{"compound": "SiO₂–B₂O₃ glass (86.4 mol% SiO₂, 13.6 mol% B₂O₃)", "method": "r²SCAN with HSE06's shift", "remark": "a learned potential made the glass", "calculated optical gap E_opt from Tauc extrapolation [eV]": 8.23, "refractive index at 633 nm": 1.467}